Computed values

According to r2SCAN+rVV10, polar orthorhombic (Pca21) Hf0.5Zr0.5O2 with Y on 12.5% of the cation sites and Mo on 6.25% of the cation sites (stress-free, one quasi-random Hf13Zr13Y4Mo2O64 cell) has an effective coordination number of Mo of 5.1, a mean bond length of Mo of 1.900 Å, an effective coordination number of O of 3.2 and a mean bond length of O of 2.119 Å.